First-principles data

Crystal & Symmetry & System & Method & Remark & Result \\
\hline
rhombohedral CoAl & R-3m & - & PET-OMat-S (machine-learned potential) & - & volume per atom 12.4 A^3/atom \\
orthorhombic YScInN3 & Imm2 & - & revTPSS & doubtful: it includes the strain energy of another functional's geometry & E_form -1.16 eV per atom \\
monoclinic Hf3Ta3BC5 & Cm & biaxial ε∥ = +1.6%, (001) plane & DFT (r2SCAN) & - & calculated VBM–CBM gap 0.00 eV \\
monoclinic Ni4GeSi3 & Pm & +2.4% biaxial strain in (010), no Poisson relaxation & SevenNet-l3i5 (machine-learned potential) & - & energy relative to the unstrained structure 14.52 meV atom⁻¹; mean in-plane normal stress in the tension-positive convention 7.274 GPa \\
monoclinic SnSi3C2Ge2 & Cm & - & LAK & - & DOS near EF (about ±0.2 eV) 0.212 states/eV per atom \\
Fe2CoNi & Amm2 & - & MACE-MPA-0 (machine-learned potential) & doubtful: it relaxed to a cell whose proportions differ from the given one's by over 8%; without LO-TO splitting & top zone-centre optical mode 228 cm⁻¹ \\
GeSi6C & Pm & +3% biaxial strain in the (010) plane & DFT (PBEsol) & - & energy relative to the unstrained structure 20.32 meV atom⁻¹; mean in-plane normal stress in the tension-positive convention 6.068 GPa \\
orthorhombic Ba2BiNbO6 & Amm2 & - & DFT (PBE) & doubtful & directional harmonic mean hole mass ⟨1/mh*⟩⁻¹ 0.232 m₀ \\
orthorhombic HfTi3O8 & Pmmm & - & SevenNet-0 (machine-learned potential) & - & volume per atom 11.2 A^3/atom \\
WC-type WN & - & uniaxial strain ε = +1% along [1-100] & DFT (PBE) & - & lowest optical phonon frequency at Γ (imaginary shown as negative) 447.9 cm⁻¹ \\
CuCo2AlO4 & C2/m & +0.75% biaxial strain in the (001) plane & DFT (PBEsol) & - & volume per atom 9.9 A^3/atom \\
In2Pd3Ge & R-3m & - & SevenNet-0 (machine-learned potential) & - & polycrystalline shear modulus in the Voigt-Reuss-Hill approximation 15.28 GPa; isotropic Young's modulus in the Voigt–Reuss–Hill (VRH) scheme 44.00 GPa; C11 144.5 GPa; C12 103.0 GPa; C13 102.5 GPa; C33 205.4 GPa \\
tetragonal ScBiO2Te & I4mm & biaxial ε∥ = -2%, (110) plane & DFT (PBEsol) & - & strain perpendicular to the (110) plane 1.139 % \\
rhombohedral Al4P3As & R3m & uniaxial ε_[1-100] = -3%, ε⊥ = 0 & DFT (PBE) & - & electron effective mass m* 0.33 m₀ \\
cubic SnC7 & P-43m & - & LAK & - & E_form 1.41 eV per atom \\
hexagonal Y2InGaO6 & P-6m2 & at 8 gigapascals & HSEsol & - & calculated smallest valence-to-conduction band gap at the same k-point 4.445 eV \\
monoclinic Sn4Se5S3 & Cm & uniaxial strain ε = +4.5% along [001] & PBE+D3(BJ) & - & a 13.02 Å; b lattice parameter 7.525 Å; c 6.217 Å; crystal density 5.266 g/cm3; ⟨dNN⟩ 2.650 Å; shortest center-to-vertex distance in the S coordination polyhedron 2.601 Å \\
monoclinic Mg3Cd5O8 & Pm & - & MACE-MPA-0 (machine-learned potential) & - & volume per atom 15.0 A^3/atom \\
TiGeO4 & Cmmm & - & DFT (PBE) & - & calculated smallest valence-to-conduction band gap at the same k-point 1.315 eV \\
Al2CS & R3m & -3% biaxial strain in the (0001) plane & DFT (PBE) & - & energy relative to the unstrained structure 25.52 meV atom⁻¹; mean in-plane normal stress in the tension-positive convention -9.123 GPa \\
cubic SrBF4I & F-43m & - & LAK & - & volume per atom 17.8 A^3/atom \\
tetragonal MnS & I-4m2 & +2% biaxial strain in (001), no Poisson relaxation & DFT (PBE) & - & magnetic moment per atom 0.00 Bohr magnetons per atom \\
rhombohedral AlGaO3 & R32 & - & DFT (PBEsol) & - & electron effective mass m* 0.32 m₀ \\
rhombohedral NiCoO2 & R-3m & in the PtCoO2 lattice & DFT (PBEsol) & doubtful & DOS near EF (about ±0.2 eV) 0.779 states/eV per atom; spin polarisation of the electronic states near the Fermi level -7.71 % \\
In4AlP3As2 & R3m & -0.8% biaxial strain in the (0001) plane & DFT (PBE) & - & a 4.180 Å; c 51.82 Å; crystal density 4.633 g/cm3; ⟨dNN⟩ 2.531 Å; shortest center-to-vertex distance in the P coordination polyhedron 2.376 Å; longest center-to-vertex distance in the P coordination polyhedron 2.575 Å \\
trigonal Pb3S2Se & P-3m1 & - & DFT (PBE) & - & lowest optical phonon frequency at Γ (imaginary shown as negative) 40.93 cm⁻¹ \\
cubic BaSnO3 & Pm-3m & -0.5% uniaxial strain along [001] & rigid-ion Morse (force field) & - & energy relative to the unstrained structure 0.240 meV atom⁻¹; stress along the uniaxial loading direction (positive for tension) -1.101 GPa \\
tetragonal Fe6CoPd5 & P4/mmm & - & EAM (force field) & - & polycrystalline shear modulus in the Voigt-Reuss-Hill approximation 50.51 GPa; isotropic Young's modulus in the Voigt–Reuss–Hill (VRH) scheme 137.7 GPa; C11 214.9 GPa; C12 146.1 GPa; C13 154.5 GPa; C33 180.5 GPa \\
tetragonal In2AlN3 & I-4m2 & - & PW91 & - & volume per atom 14.0 A^3/atom \\
Fe2PtNi & Pmmm & - & DFT (PBEsol) & - & volume per atom 12.2 A^3/atom \\
tetragonal AuBi3 & P4/mmm & at 4 gigapascals & DFT (PBEsol) & - & volume per atom 28.3 A^3/atom \\
orthorhombic Hf2SnSe6 & Immm & at 2 gigapascals & DFT (PBE) & - & volume per atom 23.9 A^3/atom \\